First-principles data

Within PBEsol, CuHgScTe3 (space group Cm, monoclinic) (remark: without LO-TO splitting) is found to have a top zone-centre optical mode of 247 cm^-1.
Within Stillinger-Weber (force field), Cd5HgS3Te3 (space group Cm, monoclinic) (remark: without LO-TO splitting) is found to have a top zone-centre optical mode of 353 cm^-1.
NaBaAgHfS4 (space group I-4) was studied in PBEsol (remark: without LO-TO splitting), where its top zone-centre optical mode equals 367 cm^-1.
Within MACE-MPA-0 (machine-learned potential), Bi2Ge2S5 (space group Cm, monoclinic) (remark: without LO-TO splitting) is found to have a top zone-centre optical mode of 245 cm^-1.